r²SCAN+U+rVV10 with independent particles and r²SCAN+U+rVV10's gap predicts that CrSrO2 (P4/mmm) (gap: own, wavelength: 589, thickness: 500) has a spread in the absorption edge across light polarizations of 0.08 eV, an optical absorption coefficient α at 589 nm of 13.78 per μm, a photovoltaic efficiency limit for an absorber thickness of 500 nm of 16.7 % and an electronic contribution to the relative permittivity at the independent-particle level of 5.64.

r²SCAN with independent particles and HSE06's gap gives NaInAl2S4 (P4/mcc) (gap: HSE06, wavelength: 589, thickness: 500) a spread in the absorption edge across light polarizations of 2.10 eV, a photovoltaic efficiency limit for an absorber thickness of 500 nm of 30.8 % and an electronic contribution to the relative permittivity at the independent-particle level of 7.56.

r²SCAN with independent particles and HSE06's gap predicts that Ba5SrO10C2 (C2) (gap: HSE06, wavelength: 589, thickness: 500) has a spread in the absorption edge across light polarizations of 0.28 eV, an optical absorption coefficient α at 589 nm of 0.00 per μm, a photovoltaic efficiency limit for an absorber thickness of 500 nm of 0.0 %, an electronic contribution to the relative permittivity at the independent-particle level of 3.46 and a νd of 46.6.

r²SCAN+rVV10 with independent particles and HSE06's gap gives CuPt-ordered GaAs0.5P0.5 (gap: HSE06, wavelength: 589, thickness: 500) a spread in the absorption edge across light polarizations of 0.07 eV, an optical absorption coefficient α at 589 nm of 0.48 per μm, a photovoltaic efficiency limit for an absorber thickness of 500 nm of 17.8 % and an electronic contribution to the relative permittivity at the independent-particle level of 9.64.

r²SCAN+U with independent particles and r²SCAN+U's gap gives Mn5Sr5O13 (P4/m) (gap: own, wavelength: 589, thickness: 500) a spread in the absorption edge across light polarizations of 0.50 eV, an optical absorption coefficient α at 589 nm of 12.54 per μm, a photovoltaic efficiency limit for an absorber thickness of 500 nm of 30.4 % and an electronic contribution to the relative permittivity at the independent-particle level of 7.78.

r²SCAN+rVV10 with independent particles and HSE06's gap gives La5C2I9 (Iba2) (gap: HSE06, wavelength: 589, thickness: 500) a spread in the absorption edge across light polarizations of 0.09 eV, an optical absorption coefficient α at 589 nm of 16.12 per μm, a photovoltaic efficiency limit for an absorber thickness of 500 nm of 23.1 % and an electronic contribution to the relative permittivity at the independent-particle level of 5.83.

r²SCAN+rVV10 with independent particles and HSE06's gap predicts that BiCaK (P4/nmm) (gap: HSE06, wavelength: 589, thickness: 500) has a spread in the absorption edge across light polarizations of 0.26 eV, an optical absorption coefficient α at 589 nm of 6.59 per μm, a photovoltaic efficiency limit for an absorber thickness of 500 nm of 24.6 % and an electronic contribution to the relative permittivity at the independent-particle level of 6.96.

r²SCAN with independent particles and HSE06's gap gives Na2Si2S5 (Cmcm) (gap: HSE06, wavelength: 589, thickness: 500) a spread in the absorption edge across light polarizations of 0.28 eV, an optical absorption coefficient α at 589 nm of 0.00 per μm, an electronic contribution to the relative permittivity at the independent-particle level of 4.15 and a νd of 23.2.

r²SCAN+rVV10 with independent particles and G0W0's gap predicts that spinel CdLu2Se4 (gap: G0W0, wavelength: 589, thickness: 500) has a spread in the absorption edge across light polarizations of 0.00 eV, an optical absorption coefficient α at 589 nm of 1.09 per μm, a photovoltaic efficiency limit for an absorber thickness of 500 nm of 16.4 % and an electronic contribution to the relative permittivity at the independent-particle level of 5.96.

As measured, In2Se3 (phase not stated) has an electronic permittivity of 9.53. r²SCAN with independent particles and G0W0's gap predicts that indium(III) selenide (Cc) (gap: G0W0, wavelength: 589, thickness: 500) has a spread in the absorption edge across light polarizations of 0.54 eV, an optical absorption coefficient α at 589 nm of 2.39 per μm, a photovoltaic efficiency limit for an absorber thickness of 500 nm of 23.1 % and an electronic contribution to the relative permittivity at the independent-particle level of 6.39.

r²SCAN+U with independent particles and HSE06's gap gives orthorhombic yttrium manganite (Pnma) (gap: HSE06, wavelength: 589, thickness: 500) a spread in the absorption edge across light polarizations of 0.29 eV, an optical absorption coefficient α at 589 nm of 0.02 per μm, a photovoltaic efficiency limit for an absorber thickness of 500 nm of 6.7 % and an electronic contribution to the relative permittivity at the independent-particle level of 4.97.

r²SCAN with independent particles and G0W0's gap predicts that BaSi6ON8 (Pnnm) (gap: G0W0, wavelength: 589, thickness: 500) has a spread in the absorption edge across light polarizations of 0.51 eV, an optical absorption coefficient α at 589 nm of 0.00 per μm, an electronic contribution to the relative permittivity at the independent-particle level of 3.60 and a νd of 54.8.

Measurements on FeO (rocksalt, Fm-3m) find an electronic permittivity of 9.6 (nonstoichiometric Fe1-xO, infrared). r²SCAN+U with independent particles and HSE06's gap gives FeO (C2/m) (gap: HSE06, wavelength: 589, thickness: 500) a spread in the absorption edge across light polarizations of 0.58 eV, an optical absorption coefficient α at 589 nm of 0.00 per μm, a photovoltaic efficiency limit for an absorber thickness of 500 nm of 4.1 % and an electronic contribution to the relative permittivity at the independent-particle level of 3.21.

r²SCAN+rVV10 with independent particles and HSE06's gap gives AlLuSe3 (Pnma) (gap: HSE06, wavelength: 589, thickness: 500) a spread in the absorption edge across light polarizations of 0.10 eV, an optical absorption coefficient α at 589 nm of 0.00 per μm, a photovoltaic efficiency limit for an absorber thickness of 500 nm of 3.6 %, an electronic contribution to the relative permittivity at the independent-particle level of 5.69 and a νd of 12.5.

r²SCAN with independent particles and HSE06's gap gives minium (lead(II,IV) oxide) (gap: HSE06, wavelength: 589, thickness: 500) a spread in the absorption edge across light polarizations of 0.74 eV, an optical absorption coefficient α at 589 nm of 0.00 per μm, a photovoltaic efficiency limit for an absorber thickness of 500 nm of 17.5 % and an electronic contribution to the relative permittivity at the independent-particle level of 5.12.

r²SCAN+U with independent particles and HSE06's gap gives MnMo2O4 (R-3m) (gap: HSE06, wavelength: 589, thickness: 500) a spread in the absorption edge across light polarizations of 0.16 eV, an optical absorption coefficient α at 589 nm of 0.00 per μm, a photovoltaic efficiency limit for an absorber thickness of 500 nm of 3.0 %, an electronic contribution to the relative permittivity at the independent-particle level of 5.03 and a νd of 15.6.

r²SCAN with independent particles and HSE06's gap predicts that anti-Ruddlesden–Popper Ca4As2O (I4/mmm) (gap: HSE06, wavelength: 589, thickness: 500) has a spread in the absorption edge across light polarizations of 0.51 eV, an optical absorption coefficient α at 589 nm of 0.00 per μm, a photovoltaic efficiency limit for an absorber thickness of 500 nm of 15.6 % and an electronic contribution to the relative permittivity at the independent-particle level of 6.74.

r²SCAN+U with independent particles and r²SCAN+U's gap predicts that FeMnO2 (C2/m) (gap: own, wavelength: 589, thickness: 500) has a spread in the absorption edge across light polarizations of 0.44 eV, an optical absorption coefficient α at 589 nm of 0.03 per μm, a photovoltaic efficiency limit for an absorber thickness of 500 nm of 3.7 % and an electronic contribution to the relative permittivity at the independent-particle level of 4.87.